Computed values

When Cu diffusion along the coincidence interface of Rh(111) with Al-terminated α-Al2O3(0001) (matched at 3:1 surface cells, rotated by 30°, Al2O3 strained by -2.2% and -2.2%) is calculated with DFT-PBEsol (remark: the same calculation in r2SCAN missed its lab check; an idealized interface; the cell's two interfaces act on each other across the thin layer), the migration barrier of the pair of substitutional Cu and a vacancy on Rh sites (along [-101]) is 1.60 eV, the migration barrier of the pair of substitutional Cu and a vacancy on Rh sites (along [1-21]) is 1.60 eV, the migration barrier of the Cu interstitial or interstitialcy (along [-101]) is 1.32 eV and the migration barrier of the Cu interstitial or interstitialcy (along [1-21]) is 1.32 eV.
When diffusion of Cu along the coincidence interface between Rh(111) and Ti-terminated TiN(111) (16:13 surface unit cells, twist angle 13.9°, in-plane strain in TiN of -0.4% and -0.4%) is calculated with RPBE (remark: the same calculation in r2SCAN missed its lab check; an idealized interface; metastable, as the host can rebuild around the defect), the migration barrier of the pair of substitutional Cu and a vacancy on Rh sites (along [-101]) is 1.74 eV and the migration barrier of the pair of substitutional Cu and a vacancy on Rh sites (along [1-21]) is 1.74 eV.